Computed values

a-InGaZnO4, O atom (bonded to 2 In and 1 Zn; 3.39 Å from the defect) at an O vacancy holding one H (charge -1; as H on metal; the missing O was bonded to 3 In; nearest metals In at 1.9 Å, In at 2.0 Å, In at 2.2 Å, Zn at 3.0 Å and In at 3.1 Å)
functional: LAK on r²SCAN geometries
remark: such values missed their lab check; a learned potential made the glass; it may ionize in a larger cell; metals trap two of the electrons, and in HSE06 such forms are almost never as stable as charge +1
¹⁷O quadrupole coupling constant (C_Q): 3.17 MHz